DFT results

We ran r2SCAN+rVV10 on monoclinic Mg2In3Bi4 (C2/m) and found that its permittivity at 633 nm (ε1) is -14 and its permittivity at 633 nm (ε2) is 38.
When monoclinic Mg2Pd3Al9 (C2/c) is calculated with r2SCAN, the nearest neighbours (Pd–Al) is 2.50 Å and the nearest neighbours (Mg–Al) is 2.89 Å.